DFT results

According to r2SCAN+rVV10, the reaction SiHCl2* → SiCl2* + H* (decomposition of an adsorbed fragment; the group's H moves to a surface Ge atom that is two bonds from its site, and its Si atom bonds to a surface Ge atom that is three or more bonds from its site) at the two atoms of one dimer (Ge-SiHCl2 and Ge-H) on otherwise bare Si(001)-2×1 with a single-atomic-layer Ge termination (2.36 nm² cell) (remark: a bare dimer is flat rather than buckled in some state) has a length of the newly formed H-Ge bond in the product of 1.53 Å and a length of the newly formed Si-Ge bond in the product of 2.60 Å. At the r2SCAN+rVV10 level, the reaction BH2* → BH* + H* (decomposition of an adsorbed fragment; the group's H moves to a surface Ge atom that is two bonds from its site, and its B atom bonds to a surface Sn atom that is bonded to its site) at the two atoms of one dimer (Ge-BH2 and Sn-H) on otherwise clean Ge(001)-2×1 (2.56 nm² cell) (remark: the surface rearranged as it relaxed) shows a length of the newly formed H-Ge bond in the product of 1.55 Å and a length of the newly formed B-Sn bond in the product of 2.26 Å.